First-principles data

Compound & System & Theory & Result \\
\hline
monoclinic HfO$_{2}$ & substitutional bromine on the oxygen site, on the 4e site with 3 Hf + 1 O neighbours at a mean 2.19 Å & r2SCAN & Q$_{Bader}$(Br), q = +3 0.18 e \\
α-MoO$_{3}$ & substitutional bromine on the oxygen site, on the 4c site with 1 Mo neighbours at a mean 1.67 Å & r2SCAN+rVV10 & Q$_{Bader}$(Br), q = +1 -0.15 e \\